Calculated properties

Q: What does HSE06 hybrid DFT give for interstitial As in stibnite Sb2S3 (Pnma) (remark: a lower state may be missing; this method missed its lab check)?
A: The lowest thermodynamically stable charge state is -3 e.

Q: What does r2SCAN on HSE06 geometries give for Cd substituting for Sn (Cd_{Sn}) in rutile SnO2 (charge +1, spin 3/2, about C1 symmetry, nucleus: Cd with 6 O at 2.11 to 2.31 Å, part of the defect, 2.3 Å from the atom with the most spin) (remark: the isotropic part lacks core polarization)?
A: The Fermi contact coupling constant of ¹¹¹Cd is 202 MHz and the anisotropic ¹¹¹Cd hyperfine coupling constant b (A∥ = a + 2b) is 15.2 MHz.

Q: What does r2SCAN on HSE06 geometries give for Cl substituting for O next to Y substituting for Zr (Cl_{O}–Y_{Zr}) in monoclinic ZrO2 (charge -1, spin 1/2, on the O site with 3 Zr at a mean 2.09 Å, about C1 symmetry, nucleus: Cl with 2 Zr at 2.44 to 2.46 Å, 3 O at 2.62 to 2.75 Å and 1 Y at 2.67 Å, part of the defect, 2.46 Å from the atom with the most spin) (remark: the isotropic part lacks core polarization; in a test radical the isotropic part was over 25% off the all-electron value)?
A: The isotropic part of the ³⁵Cl hyperfine interaction is -1.54 MHz and the anisotropic ³⁵Cl hyperfine parameter b (A∥ = a + 2b) is -0.24 MHz.

Task: estimate the HSE06 on r2SCAN geometries result for an extra Ta atom in organosilicate glass (SiCOH) with CH2 as a quarter of its bridges (mean over cells' lowest sites) (remark: not checked against measurements; the glass is a bond-switching model).
Answer: triple donor level (3+/2+) above E_v 0.70 eV, double donor level (2+/+) above E_v 1.46 eV and donor level (+/0) above E_v 3.24 eV

Task: estimate the rev-vdW-DF2 result for an ordered monolayer of the thiol C6HF5S (R-SH → RS* + ½ H2, R = pentafluorophenyl) on clean Ag(111) single-crystal surface (surface density 3.97 molecules per nm², 2 in each cell) (remark: this kind of calculation missed its lab check; without the metal adatoms that real thiolates bind; such tilts were far too large).
Answer: mean chain tilt from the substrate normal 23.5 °

Task: estimate the TASK result for a Ga DB (N_3 back-bonds) with added Br, SiO2 on polar GaN, near-interface (distance from interface 1 0.7 Å, within GaN, (0001) Ga-face in contact with SiO2) (remark: one site in one model; shallow levels aren't counted; a lower structure may be missing; the passivant doesn't stay bonded at the defect; the defect moves or rebonds away from this site).
Answer: q(E_F = E_VBM), GaN 0.00 e and q(E_F = E_CBM), GaN -1 e

Q: What does r2SCAN+rVV10 give for a C atom (bonded to 3 H and C; C-C 1.48 Å) of intact adsorbed acetylacetone (enol) on AlN(0001) surface with three F atoms per four surface Al atoms (adsorbed at an areal density of 1.00/nm²) (remark: the slab has an unscreened polarization field; a bond of the surface opens)?
A: The d_min(C–H) is 1.08 angstrom, the longest C–H bond length is 1.09 angstrom and the height above the topmost non-hydrogen atom of the adsorbate-free surface is 2.3 angstrom.

Q: What does rev-vdW-DF2//r2SCAN+rVV10 give for the removal of one surface atom as TiCl4(g) on initially clean anatase TiO2(001) after substitution of 5.5 O atoms per nm², each by 2 Cl (simulation cell with a 1.28 nm² cross-section parallel to the surface) (remark: not checked against measurements; a rebuilt layer, which a real surface needn't reach; an upper bound; the starting surface has a lower form)?
A: The E_removal (easiest site found, any ligands from the surface) is 0.47 eV.

Task: estimate the r2SCAN meta-GGA result for a Zn atom (neighbours O at 1.85, 1.87 and 2.02 Å; nearest metal Zn at 2.75 Å; 2.18 Å from the defect) at an O vacancy (charge +2; the missing O was bonded to 3 Zn; nearest metals Zn at 2.1 Å, Zn at 2.2 Å, Zn at 2.8 Å, Zn at 2.8 Å and Zn at 3.2 Å) in amorphous InZnO_x (In/Zn = 1/2) (remark: not checked against measurements; a learned potential made the glass; without the cell's charged background, about 0.2 eV higher per unit of positive charge; with the core hole its sign may differ).
Answer: initial-state Zn 1s core-level shift (CLS) from the mean Zn binding energy in the defect-free film 1.62 eV and ΔE_B(Zn 1s, initial state) with respect to the same site in the defect-free cell 1.45 eV

Task: estimate the r2SCAN ΔSCF on r2SCAN+rVV10 geometries result for a C atom (in C8H18HfO2; bonded to 3 H and C; one of 6 alike) of the adsorbed product of the step O-H* + O-Hf(OtBu)3* → (O)2Hf(OtBu)2* + tBuOH (earlier: Hf(OtBu)4 binds at O-H and loses OtBu as tBuOH) on hydroxylated (-111) surface of monoclinic HfO2 with 2.3 terminal and 2.3 bridging OH groups per nm² (adsorbed at an areal density of 0.76/nm²) (remark: not checked against measurements; the product may have lower forms).
Answer: core-level C 1s binding-energy shift (relative to C bonded to 3 H and C in gaseous Hf(OtBu)4) -0.38 eV, initial-state part of the C 1s shift (relative to C bonded to 3 H and C in gaseous Hf(OtBu)4) 0.47 eV and final-state (screening) part of the C 1s shift (relative to C bonded to 3 H and C in gaseous Hf(OtBu)4) -0.85 eV

Q: What does r2SCAN-D4/SMD//B3LYP-D4 with no outer waters give for the aqueous conversion of [Cu(C9H6NO)(H2O)4]⁺ (octahedral, doublet, ligand bound by 1 phenolic O and 1 ring N) to [Cu(C9H6NO)(H2O)3]⁺ (square pyramidal, doublet, ligand bound by 1 phenolic O and 1 ring N) (balanced by liquid water; ligand, in any protonation state: 8-hydroxyquinolinate) (remark: not checked against measurements)?
A: The ΔG° at 25 °C is -1.5 kJ/mol.

Q: What does rev-vdW-DF2 give for pyridine adsorbed on TiN(111), with a full layer of F in the places of the next N (coverage 1.08 per nm², intact) (remark: not checked against measurements; an idealized termination)?
A: The electronic adsorption energy ΔE_ads, exothermic negative is -0.36 eV.

Q: What does r2SCAN meta-GGA give for dissolved Au in W2C (P-31m) (rich limits set by the pure elements or spontaneous vacancies, ignoring other compounds) (remark: not checked against measurements)?
A: The activation energy for interstitial diffusion at equilibrium under W-rich conditions, referenced to the most stable site is 4.85 eV and the activation energy for interstitial diffusion at equilibrium under C-rich conditions, referenced to the most stable site is 4.90 eV.

Q: What does BEEF-vdW on rev-vdW-DF2 geometries give for an ordered monolayer of the carboxylic acid C7HF5O2 (R-COOH → RCOO* + ½ H2, R = pentafluorophenyl) on bare Al(111) (3.63 molecules per nm², 2 per cell) (remark: this kind of calculation missed its lab check; such changes were mostly too negative; a thicker slab binds a little more weakly)?
A: The work function shift ΔΦ on coating is 0.21 eV.

Task: estimate the LAK on r2SCAN geometries result for a Ga atom (with a share of the trapped electrons; neighbours O at 1.87, 1.95 and 1.96 Å; nearest metal In at 2.66 Å; 1.62 Å from the defect) at an O vacancy with one H 2.3 Å away (charge -1; as H on metal; the missing O was bonded to 1 In, 1 Ga and 1 Zn; the metals nearest to the vacant site are Ga at 1.6 Å, In at 1.8 Å, Zn at 2.6 Å, Zn at 2.9 Å and Ga at 3.4 Å) in amorphous indium gallium zinc oxide with an atomic ratio of In:Ga:Zn = 2:1:1 (remark: such values missed their lab check; a learned potential made the glass; metals trap two of the electrons, and in HSE06 such forms are almost never as stable as charge +1).
Answer: gallium-71 quadrupolar coupling C_Q -26.2 MHz and electric-field-gradient (EFG) asymmetry η 0.71

Task: estimate the r2SCAN+rVV10 result for the ligand transfer F* + SiI4 → I* + SiFI3, which hands I to a top Li atom (originally bonded to 5 F) on LiF(100) surface (simulation cell with a 1.18 nm² cross-section parallel to the surface) (remark: not checked against measurements; the product has a lower form).
Answer: energy of the separated products relative to the separated reactants 1.19 eV and desorption energy of the gaseous reaction product 0.86 eV